Computed values

| Formula | Symmetry | Case | Functional | Result |
|---|---|---|---|---|
| Li2 S2 Se2 Sn1 Zn1(10-1) surface | P2_1, no. 4 | - | r2SCAN | surface energy σ 0.28 J/m^2 |
| intermetallic Ni13Pt11(0001) surface | P-3m1, no. 164 | - | RPBE | energy of hydrogen adsorption with the revised Perdew–Burke–Ernzerhof (RPBE) functional -0.51 eV; ΔE_ads(OH) at the RPBE level -0.08 eV; RPBE ΔΔE_ads (H − OH) -0.43 eV |
| cubic yttrium oxide fluoride | F-43m, no. 216 | - | r2SCAN+U ΔSCF, scaled to measurement | estimated lowest 4f→5d absorption energy of Ce³⁺ 3.47 eV |
| NiV2O6 | Pmma | - | HSE06 | calculated lowest direct bandgap 3.59 eV; density 3.65 g/cm³; energy above the convex hull of competing phases 29 meV per atom |
| Zr9N11 | P2/m | compare: mixture | LDA | LDA equilibrium volume 13.53 Å^3/atom; LDA formation energy -1.865 eV atom⁻¹ |
| Ga3 P1 Se3 | Cmc2_1, no. 36 | - | r2SCAN+rVV10 | magnetization M 0.00 μB/atom |
| Sc6Sn2O | P-3m1 | - | r2SCAN | density 4.84 g/cm³; energy above the convex hull of competing phases 6 meV per atom; cohesive energy E_c 4.89 eV atom⁻¹; density of states at the Fermi level 0.56 per eV per atom |
| Na2Li9Ti19WB48 | P6/mmm | - | r2SCAN | weighted surface energy of the Wulff shape 0.62 J/m^2; area fraction of the dominant facet family in the Wulff shape 85 %; flatness of the equilibrium crystal shape 11.28; elongation of the crystal's equilibrium form 1 |
| LaRu3B2 | P6/mmm | - | r2SCAN | modulus of rigidity (G) 103 GPa; elastic modulus (E) 267 GPa |
| Al2 As1 P1 | P-4m2, no. 115 | - | HSE06 | calculated lowest direct bandgap 2.12 eV |
| C2 N1 Ti3(001) surface | Immm, no. 71 | - | the study of adsorption in HSE06 (starting from r2SCAN's structures) | hydrogen adsorption energy calculated with the HSE06 hybrid functional -0.13 eV; chlorine adsorption energy calculated with the HSE06 hybrid functional -0.70 eV; ΔΔE_ads(H − Cl) from HSE06 hybrid DFT 0.57 eV |
| lithium barium bismuth telluride LiBa4BiTe3 | Pmmn, no. 59 | neutral Te-site vacancy (V_{Te}) | r2SCAN+rVV10 | change in total cell magnetization due to one vacancy 0.00 Bohr magnetons |